Computed values

wurtzite zinc selenide by PW91 -> lowest optical phonon at the zone centre (negative if imaginary) 58.89 cm⁻¹
tetragonal ScMgBiSb (No. 129) by PET-OMat-S (machine-learned potential) -> lowest optical phonon at the zone centre (negative if imaginary) 48.83 cm⁻¹
hexagonal LiBaAs (No. 187), -2.4% (0001) biaxial strain by DFT (r2SCAN) -> lowest optical phonon at the zone centre (negative if imaginary) 85.68 cm⁻¹
CuGaBr4 (P2/m) by MACE-MPA-0+D3(BJ) (machine-learned potential) -> lowest optical phonon at the zone centre (negative if imaginary) 43.49 cm⁻¹
Ti8Si5Ge3 (Cm) by MACE-MPA-0 (machine-learned potential) -> lowest optical phonon at the zone centre (negative if imaginary) -107.0 cm⁻¹
monoclinic K2SnGeO4 (No. 5) by DFT-LDA -> lowest optical phonon at the zone centre (negative if imaginary) 39.80 cm⁻¹
anatase-type tin dioxide by SevenNet-0+D3(BJ) (machine-learned potential) -> lowest optical phonon at the zone centre (negative if imaginary) 127.7 cm⁻¹
cubic TiGeO4 (No. 216), external pressure of 4.5 GPa by DFT (PBEsol) -> lowest optical phonon at the zone centre (negative if imaginary) -130.8 cm⁻¹